We ran r2SCAN+rVV10 on PdBa2 [Pnma] and found that its plasma frequency along a is 2.50 eV, its plasma frequency along b is 2.26 eV, its plasma frequency along c is 1.57 eV and its highest plasma frequency of any direction is 2.50 eV.